According to DFT-r2SCAN, the (10-10) Al3RhIr2Zr3 surface [P-62m] (18.3 Å film) has a mean distance to the nearest neighbour of 2.630 Å, a distance between the film's outermost nuclei of 16.78 Å and a shortest distance between two atoms of 2.519 Å.
At the DFT-r2SCAN level, the (001) Sn4Ir4Ca3 surface [I-43m] (8.0 Å film) shows a mean distance to the nearest neighbour of 2.747 Å, a distance between the film's outermost nuclei of 7.311 Å and a shortest distance between two atoms of 2.525 Å.
According to DFT-PBEsol, a (100) film of AgAlO2 (about 11 Å thick, with Au for the outermost Ag) has a mean distance to the nearest neighbour of 1.840 Å, a height between the outermost atoms of 10.11 Å and a distance from a replaced site to the nearest atom of the rest of the film of 1.985 Å.
According to DFT-r2SCAN, the (11-20) Al4AgYGe2 surface [R-3m] (6.3 Å film) has a mean distance to the nearest neighbour of 2.583 Å, a distance between the film's outermost nuclei of 4.487 Å and a shortest distance between two atoms of 2.511 Å.